Calculated properties

DD-r2SCANH gives Ca2(C2O4)(O2) [C2/m, no. 12] a calculated band gap of 5.8 eV.

r2SCAN meta-GGA gives YMgRh2IrZn [Cmc21, no. 36] a mean atomic volume of 17 Å³ per atom.